First-principles data

When S-substituted polar orthorhombic HfO2 (Pca2_1) with S on 6.25% of the anion sites (zero stress, Hf32O60S4 supercell, single domain, axis 1 ∥ long axis, axis 3 ∥ P (fluorite reference)) is calculated with LDA (remark: not checked against measurements), the piezoelectric modulus e33 is -1.94 C/m2, the piezoelectric modulus e31 is -0.88 C/m2, the piezoelectric modulus e32 is -1.71 C/m2, the piezoelectric modulus e15 is -0.21 C/m2 and the piezoelectric modulus e24 is 0.54 C/m2.

When a pair made of a boron substitutional on aluminum and a zirconium substitutional on aluminum (B_Al–Zr_Al) in 2H-AlN (charge -1, spin 1, about Cs symmetry, nucleus: N with 4 Al at 1.87 to 1.91 Å, 3.74 Å from the atom with the most spin, mean of 2 alike) is calculated with r²SCAN on HSE06 geometries (remark: sensitive to the k-mesh), the e²Qq/h (¹⁴N) is 0.30 MHz and the local spin population from Voronoi analysis is 0.048 electrons.

When a nickel substitutional on magnesium (Ni_Mg) in CdMg3Te4 [P-43m, #215] (atomically ordered alloy) is calculated with DD-RSH-CAM (remark: this method missed its lab check on levels), the PL band width W(300 K) for hole capture by the -1 state is 0.25 eV.

When a pair made of a magnesium substitutional on silicon and a phosphorus substitutional on carbon (Mg_Si–P_C) in 4H-SiC (4H polytype, charge -1, on the C site with 4 Si at 1.89 Å and the Si site with 4 C at 1.88 to 1.89 Å, atom: Si with 3 C at 1.86 to 1.88 Å and 1 P at 2.12 Å, 2.1 Å from the defect) is calculated with PBEsol ΔSCF on r²SCAN geometries (remark: such values missed their lab check; the frozen core may make Si's shifts 10 to 20% too large), the Si 2p core-level shift relative to the same site in the perfect crystal is -0.46 eV and the Si 2p XPS chemical shift vs. the mean of all silicon sites in the defect-free crystal is -0.44 eV.